At the DFT (r2SCAN) level, tetragonal U2RhHg2 [I4/mmm] shows a calculated density of 14.41 g/cm³, an energy relative to the most stable decomposition products of 145 meV/atom, a cohesive energy per atom of 3.65 eV atom⁻¹ and a Fermi-level density of states of 1.07 per eV per atom. At the DFT (r2SCAN) level, tetragonal Cs3Mg2F7 [I4/mmm] shows a volume of 16.8 Å^3/atom. At the DFT (r2SCAN) level, orthorhombic ordered W0.75Mo0.25C [Imm2] shows a volume of 10.4 Å^3/atom. At the DFT (r2SCAN) level, FeCoAlSi [F-43m] shows a heat of formation of -0.40 eV atom⁻¹.